First-principles data

vacuum-separated ZrO2 (011) slab containing 8 cation layers and constructed from the monoclinic structure (space group P21/c), with 1 × (3 O replaced by 2 N) on each face per 38 Å² cell by HSE06 on r2SCAN+rVV10 geometries (remark: not checked against measurements; the k-mesh can miss a band edge) → E_vac − E_CBM averaged over both faces 1.20 eV